First-principles data

With HSE06-D3(BJ)//r2SCAN+rVV10, we obtain for the reaction O-SiH2(NHtBu)* + N2O → O-SiH(NHtBu)(OH)* + N2 (oxidant's insertion; following O-H* + SiH2(NHtBu)2 → O-SiH2(NHtBu)* + tBuNH2; the grafted Si is bonded to one O of the surface) on α-cristobalite SiO2(101) at a hydroxyl coverage of 4.9 nm⁻² (one OH per silanol Si) (A_cell = 1.63 nm²) (remark: not checked against measurements; a lower path may exist) an activation barrier (from the adsorbed state) of 2.22 eV, a transition-state energy (relative to the separated reactants) of 1.94 eV, a reverse barrier (from the adsorbed products) of 6.38 eV and an overall barrier (largest rise from any state to a later one, desorption included) of 2.22 eV.
Calculations on a missing oxygen atom paired with a substitutional scandium impurity at the hafnium site (V_O–Sc_Hf) in monoclinic hafnium dioxide (space group P2_1/c) (charge +2, spin 1/2, on the O site with 3 Hf at a mean 2.08 Å, about C1 symmetry, nucleus: Sc with 6 O at 2.04 to 2.17 Å, part of the defect, 2.17 Å from the atom with the most spin) with DD-PBE0 on HSE06 geometries (remark: transition-metal guests' couplings missed their lab check) yield an isotropic ⁴⁵Sc hyperfine coupling a of -12.3 MHz and an axial ⁴⁵Sc hyperfine coupling b (A∥ = a + 2b) of 1.68 MHz.
Calculations on tetragonal P42/nmc ZrO2 with Ca substituting 6.25% of the cation sites and charge-compensating vacancies on 3.12% of the O sites (in-plane lattice fixed to the polar phase's (001) plane at 0% biaxial strain, most stable orientation of this phase, one Zr30Ca2O62 special quasirandom structure) with r2SCAN+rVV10 (remark: the tetragonal cell is distorted, and is tetragonal only on average) yield a mean Bader charge of Ca of 1.60 e, a mean Bader charge of Zr of 2.69 e and a mean Bader charge of O of -1.35 e.
With r2SCAN with semicore states, we obtain for an O atom (bonded to 3 In at 2.08 to 2.22 Å) in In-Ga-Zn oxide (amorphous, 10:1:1 metal atomic ratio) (defect-free quenched configuration #6) (remark: such values missed their lab check; a learned potential made the glass) a quadrupole coupling C_Q of ¹⁷O of 4.20 MHz.
With RPBE//r2SCAN+rVV10, we obtain for the reaction GeCl4(g) + H* → GeCl3* + HCl(g) (exchange with a surface group; the two bonds swap partners) at a surface Ge atom on Ge(111) surface covered with adsorbed hydrogen (in-plane supercell area 1.25 nm²) (remark: not checked against measurements) a reaction energy (from the separated reactants to the separated products) of 0.07 eV.
Calculations on a substitutional tungsten impurity at the hafnium site paired with a substitutional aluminum impurity at the hafnium site (W_Hf–Al_Hf) in HfZrO4 (hafnium zirconate) (space group Pc) (polar orthorhombic phase, Hf and Zr in alternate (001) planes, charge -2, spin 3/2, about C1 symmetry, nucleus: Zr with 7 O at 2.05 to 2.29 Å, 3.42 Å from the atom with the most spin) with r2SCAN on HSE06 geometries (remark: hardly checked against measurements for such a metal; the isotropic part is numerically unsure by about 3 MHz; the isotropic part lacks core polarization; in a test radical the isotropic part was over 25% off the all-electron value) yield an isotropic ⁹¹Zr hyperfine coupling a of -3.21 MHz.
Calculations on a substitutional chromium impurity at the silicon site (Cr_Si) in zinc-blende carborundum (3C polytype, charge +1, spin 1/2, about D2d symmetry, nucleus: Si with 4 C at 1.88 to 1.89 Å, 4.36 Å from the atom with the most spin, mean of 4 alike) with HSE06 hybrid DFT (remark: the isotropic part lacks core polarization) yield a principal ²⁹Si hyperfine value (smallest in size) of -0.54 MHz, a principal ²⁹Si hyperfine value (middle in size) of -0.58 MHz and a principal ²⁹Si hyperfine value (largest in size) of -1.26 MHz.
Calculations on Nb ad-cluster of 4 atoms on Rh(111) (lowest-energy 2D structure, lying flat) with GGA-PBEsol yield a shortest Nb-Nb distance within the cluster of 2.82 Å, a shortest distance to a surface Rh atom of 2.32 Å, a net Bader charge on the cluster of 2.71 e, a net Hirshfeld spin moment on the cluster of 0.6 μB and an adhesion energy against the free cluster frozen in this shape (positive if bound) of 19.12 eV.